crystal; space group; case; method; remark; core-level Ba 3d binding-energy shift (relative to Ba on Hf's site at charge -2) [eV]
monoclinic HfO2; P21/c; Ba on Hf's site next to Ti on Hf's site, charge -2, atom: Ba with 8 O at 2.38 to 3.26 Å, part of the defect; HSE06 ΔSCF on r²SCAN geometries; such values missed their lab check, which had only other elements; 0.40